{"formula": "uranium rhodium silicide (URh2Si2)", "sg": "I4/mmm", "xc": "r2SCAN", "R(450 nm) [%]": 46, "R(550 nm) [%]": 53, "R(633 nm) [%]": 57, "R(650 nm) [%]": 57}
{"formula": "NbVW", "sg": "Imma", "xc": "r2SCAN", "R(450 nm) [%]": 62, "R(550 nm) [%]": 61, "R(633 nm) [%]": 61, "R(650 nm) [%]": 61}
{"formula": "La-Ga-Sn compound La2Ga6Sn", "sg": "P-3m1", "xc": "r2SCAN", "R(450 nm) [%]": 61, "R(550 nm) [%]": 66, "R(633 nm) [%]": 68, "R(650 nm) [%]": 68}
{"formula": "La2Ir4GaGe3", "sg": "P-4m2", "xc": "r2SCAN", "R(450 nm) [%]": 44, "R(550 nm) [%]": 49, "R(633 nm) [%]": 50, "R(650 nm) [%]": 50}
{"formula": "La-Ru-Rh-Au compound La6Ru2RhAu", "sg": "R3", "xc": "r2SCAN", "R(450 nm) [%]": 51, "R(550 nm) [%]": 53, "R(633 nm) [%]": 52, "R(650 nm) [%]": 52}
{"formula": "Sc4CNS2", "sg": "P-3m1", "xc": "r2SCAN", "R(450 nm) [%]": 35, "R(550 nm) [%]": 34, "R(633 nm) [%]": 33, "R(650 nm) [%]": 33}
{"formula": "zirconium platinum antimonide (Zr6PtSb2)", "sg": "P-62m", "xc": "r2SCAN", "R(450 nm) [%]": 47, "R(550 nm) [%]": 55, "R(633 nm) [%]": 54, "R(650 nm) [%]": 54}
{"formula": "Y-Sc-In compound YSc2In", "sg": "P4/mmm", "xc": "r2SCAN", "R(450 nm) [%]": 37, "R(550 nm) [%]": 51, "R(633 nm) [%]": 60, "R(650 nm) [%]": 61}
{"formula": "BiSb2Te3", "sg": "P-3m1", "xc": "r2SCAN+rVV10", "R(450 nm) [%]": 75, "R(550 nm) [%]": 71, "R(633 nm) [%]": 69, "R(650 nm) [%]": 68}
{"formula": "ThCr2Si2-type BaNi2As2", "xc": "r2SCAN", "R(450 nm) [%]": 30, "R(550 nm) [%]": 33, "R(633 nm) [%]": 40, "R(650 nm) [%]": 42}
{"formula": "Pt-Ag compound PtAg3", "sg": "P-6m2", "xc": "r2SCAN", "R(450 nm) [%]": 52, "R(550 nm) [%]": 66, "R(633 nm) [%]": 74, "R(650 nm) [%]": 75}
{"formula": "AcThPt2", "sg": "R-3m", "xc": "r2SCAN", "R(450 nm) [%]": 58, "R(550 nm) [%]": 77, "R(633 nm) [%]": 67, "R(650 nm) [%]": 65}
{"formula": "zirconium iridium silicide (Zr2IrSi)", "sg": "Amm2", "xc": "r2SCAN", "R(450 nm) [%]": 49, "R(550 nm) [%]": 58, "R(633 nm) [%]": 62, "R(650 nm) [%]": 62}
{"formula": "copper zirconium selenide (CuZr4Se8)", "sg": "F-43m", "xc": "r2SCAN", "R(450 nm) [%]": 30, "R(550 nm) [%]": 37, "R(633 nm) [%]": 43, "R(650 nm) [%]": 43}
{"formula": "Ca3AgGa3Sn2", "sg": "P-62m", "xc": "r2SCAN", "R(450 nm) [%]": 56, "R(550 nm) [%]": 65, "R(633 nm) [%]": 66, "R(650 nm) [%]": 65}
{"formula": "Ca-Au-Sn compound CaAu8Sn3", "sg": "R3m", "xc": "r2SCAN", "R(450 nm) [%]": 56, "R(550 nm) [%]": 63, "R(633 nm) [%]": 64, "R(650 nm) [%]": 64}
{"formula": "Nb-V-Mn compound Nb3VMn4", "sg": "P4/mmm", "xc": "r2SCAN", "R(450 nm) [%]": 58, "R(550 nm) [%]": 58, "R(633 nm) [%]": 59, "R(650 nm) [%]": 59}
{"formula": "Y2ScZrO", "sg": "P4/mmm", "xc": "r2SCAN", "R(450 nm) [%]": 54, "R(550 nm) [%]": 57, "R(633 nm) [%]": 57, "R(650 nm) [%]": 57}
{"formula": "Y-Rh-Ir-Zn compound Y2RhIrZn", "sg": "Imm2", "xc": "r2SCAN", "R(450 nm) [%]": 45, "R(550 nm) [%]": 45, "R(633 nm) [%]": 49, "R(650 nm) [%]": 49}
{"formula": "BaPd2AgIn4", "sg": "R-3m", "xc": "r2SCAN", "R(450 nm) [%]": 42, "R(550 nm) [%]": 52, "R(633 nm) [%]": 59, "R(650 nm) [%]": 60}
{"formula": "Ca2Ir4AlSi3", "sg": "P-4m2", "xc": "r2SCAN", "R(450 nm) [%]": 51, "R(550 nm) [%]": 53, "R(633 nm) [%]": 54, "R(650 nm) [%]": 55}
{"formula": "calcium copper germanide (Ca2Cu3Ge2)", "sg": "C2/m", "xc": "r2SCAN", "R(450 nm) [%]": 51, "R(550 nm) [%]": 56, "R(633 nm) [%]": 58, "R(650 nm) [%]": 58}
{"formula": "La4Mg3Rh2", "sg": "P2/m", "xc": "r2SCAN", "R(450 nm) [%]": 49, "R(550 nm) [%]": 55, "R(633 nm) [%]": 58, "R(650 nm) [%]": 57}
{"formula": "Zr-Pd-Cu compound Zr2Pd9Cu", "sg": "P4/mmm", "xc": "r2SCAN", "R(450 nm) [%]": 59, "R(550 nm) [%]": 63, "R(633 nm) [%]": 58, "R(650 nm) [%]": 58}
{"formula": "RhPdPt2", "sg": "P4/mmm", "xc": "r2SCAN", "R(450 nm) [%]": 71, "R(550 nm) [%]": 76, "R(633 nm) [%]": 77, "R(650 nm) [%]": 77}
{"formula": "scandium nickel silicide (Sc2Ni2Si3)", "sg": "Cmcm", "xc": "r2SCAN", "R(450 nm) [%]": 44, "R(550 nm) [%]": 51, "R(633 nm) [%]": 52, "R(650 nm) [%]": 51}
{"formula": "HfB", "sg": "Cmcm", "xc": "r2SCAN", "R(450 nm) [%]": 34, "R(550 nm) [%]": 45, "R(633 nm) [%]": 48, "R(650 nm) [%]": 47}
{"formula": "Sr-Sc-In compound Sr3ScIn4", "sg": "P4/mmm", "xc": "r2SCAN", "R(450 nm) [%]": 55, "R(550 nm) [%]": 58, "R(633 nm) [%]": 59, "R(650 nm) [%]": 59}
{"formula": "Sc-Ru-Ir-In compound ScRuIrIn", "sg": "Pmmm", "xc": "r2SCAN", "R(450 nm) [%]": 43, "R(550 nm) [%]": 47, "R(633 nm) [%]": 48, "R(650 nm) [%]": 47}
{"formula": "YRu", "sg": "P63/mmc", "xc": "r2SCAN", "R(450 nm) [%]": 57, "R(550 nm) [%]": 52, "R(633 nm) [%]": 53, "R(650 nm) [%]": 52}
{"formula": "Zr-Pd-Cu compound ZrPd2Cu", "sg": "Pmmn", "xc": "r2SCAN", "R(450 nm) [%]": 52, "R(550 nm) [%]": 51, "R(633 nm) [%]": 52, "R(650 nm) [%]": 51}
{"formula": "La-In-Al compound La3In4Al2", "sg": "C2/m", "xc": "r2SCAN", "R(450 nm) [%]": 50, "R(550 nm) [%]": 56, "R(633 nm) [%]": 61, "R(650 nm) [%]": 61}